Simulation summary

crystal, symmetry, system, method, "distance from the Co atom to its nearest neighbour, P (charge +1) [Å]", displacement of the Co atom from the lattice site (charge +1) [Å], "distance from the Co atom to its nearest neighbour, P (charge 0) [Å]", displacement of the Co atom from the lattice site (charge 0) [Å], "distance from the Co atom to its nearest neighbour, P (charge -1) [Å]", displacement of the Co atom from the lattice site (charge -1) [Å]
InAl3P4, "P-43m, no. 215", "substitutional Co impurity at the In site, an ordered alloy", HSE06, 2.33, 0.02, 2.35, 0.01, 2.35, 0.01